A (100)-oriented film of Sn4CoMn (about 10 Å thick, with Pb for the outermost Sn) was studied in PBEsol, where its net spin moment equals 0.55 μB per atom.